Simulation summary

formula, symmetry, case, method, remark, result
monoclinic HfO₂, P2₁/c, "Hf-site Cu (Cu_Hf), charge -3, atom: Hf with 7 O at 1.95 to 2.32 Å, 3.4 Å from the defect", r²SCAN ΔSCF, "such values missed their lab check, which had only other elements; the frozen core may make Hf's shifts 10 to 20% too large", Hf 4f core-level shift (CLS) referenced to the ideal bulk crystal -1.03 eV; initial-state Hf 4f binding-energy shift with respect to the pristine crystal -0.90 eV; final-state contribution to the Hf 4f core-level shift relative to the perfect crystal -0.13 eV
monoclinic-phase (001) HfO₂ on top of a-SiO₂, -, Hf atom (bonded to 6 O at 2.00 to 2.67 Å and 1 H at 2.15 Å; bonded to the added H; 1.2 Å into the monoclinic HfO2 from the interface) at an O vacancy with added 2 H (charge +2; 0.1 Å into the monoclinic HfO2 from the interface) in a stack, r²SCAN ΔSCF on HSE06 geometries, atoms' shifts narrowly missed their lab check; one small model of the interface; the frozen core made Hf's shifts 21% too large in test molecules, Hf 4f core-level shift (CLS) referenced to the same atom in the defect-free cell 0.72 eV
HfZrO₄, Pc, "H-vacancy pair (Hᵢ–V_O), polar orthorhombic phase, Hf and Zr in alternate (001) planes, charge +1, on the O site with 2 Hf at 2.04 to 2.14 Å and 1 Zr at 2.17 Å, atom: Hf with 1 H at 2.10 Å and 6 O at 2.10 to 2.20 Å, 2.1 Å from the defect", PBEsol ΔSCF on r²SCAN geometries, "such values missed their lab check, which had only other elements; the H fills the vacancy; the frozen core may make Hf's shifts 10 to 20% too large", Hf 4f core-level shift (CLS) referenced to the ideal bulk crystal 0.29 eV
amorphous Al₂O₃ capped with amorphous HfO₂, -, Hf atom (bonded to 6 O at 1.97 to 2.49 Å; 3.8 Å from the defect's centre; 0.5 Å into the amorphous HfO2 from the interface) at an O vacancy (charge 0; 4.1 Å into the amorphous HfO2 from the interface) in a stack, HSE06 ΔSCF, atoms' shifts narrowly missed their lab check; one small model of the interface; the frozen core made Hf's shifts 21% too large in test molecules, Hf 4f core-level shift (CLS) referenced to the same atom in the defect-free cell -0.53 eV
monoclinic HfO2(010) between TiN(001) electrodes with 3.7 more O per nm², -, Hf atom (bonded to 5 O at 1.94 to 2.27 Å and 1 F at 2.20 Å; bonded to the added F; 3.0 Å into the monoclinic HfO2(010) from the electrode's outer plane) at F on O's site (2.0 Å into the monoclinic HfO2(010) from the electrode's outer plane) in a stack, LAK ΔSCF on r²SCAN geometries, "atoms' shifts narrowly missed their lab check; one small model of the interface; a final state screened by an electron from the metal, up to 1 eV under the poorly screened one; the frozen core made Hf's shifts 21% too large in test molecules", Hf 4f core-level shift (CLS) referenced to the same atom in the defect-free cell 0.14 eV